Simulation summary

We ran HSE06 on YBi2O4I (space group P4/mmm) and found that its theoretical bandgap energy is 2.18 eV.
We ran r2SCAN+rVV10, averaged at 300 K on Hg2CdF6 (space group I4/mmm) and found that its average hole effective mass is 9.84 m0.
We ran VASP (RPBE) on the +2% strained Pt₃In/Re/Ru(0001) surface at 250 °C and found that its lowest exchange energy Eex with the second layer is 1.80 eV, its energy of CO adsorption is -0.627 eV, its atop M–CO stretch frequency is 439 cm^-1 and its C–O stretching wavenumber of CO adsorbed at a top site is 2050 cm^-1.
We ran HSE06 on LuTeI (space group Pmmn) and found that its theoretical bandgap energy is 1.99 eV.
When ZrGaSb (space group P4/nmm) is calculated with r2SCAN, the bulk elastic modulus is 92 GPa.
When Tl(AsF₆)F₂(0 0 1) surface (space group P1) is calculated with band alignment in G0W0 (on r2SCAN's bands), the ionization energy (G0W0) is 13.37 eV and the E_vac − E_CBM (G0W0, most stable face) is 7.67 eV.
When 1T-NbS₂ is calculated with optB86b-vdW, the net spin moment is 0.00 μB per atom.
We ran VASP (PBE, half hole) on the oxygen-bridged silicon dimer functionalized with H₃CO– (left) and –NH₂ (right) and found that its ΔEB(O 1s) is 0.34 eV and its 2p core-level shift (CLS) of the right-hand silicon atom is 1.36 eV.
When Cu₃Mg₂TaO₆ (space group C2/m) is calculated with r2SCAN, the atomic volume is 11.8 Å³ per atom.
When layered α-LiAlO₂(10-14) surface is calculated with r2SCAN+rVV10, the ionization potential (IP) is 6.21 eV.
We ran our DFT code (LDA) on ⅔ F + ⅓ H on diamond (111) at −2% strain and found that its energy change upon grafting is 0.637 eV per site, its IP is 6.63 eV and its surface electron affinity is 2.48 eV.
We ran our DFT code (r2SCAN) on Be-doped GaSb (10^17.3 cm⁻³) grown at 500 °C with an anion share of 0.2 (remark: an upper limit) and found that its base-10 logarithm of the compensating charge per cubic centimeter is 12.